In the lab, undoped AgSbS2 (phase not stated) shows a band gap of 1.72 eV. HSE06 predicts that the Pb_Sb defect in AgSbS2 in #62 (1 out of 8) has a calculated maximum gap around the Fermi energy of 1.687 eV and a calculated E_LUMO − E_HOMO of 0.000 eV.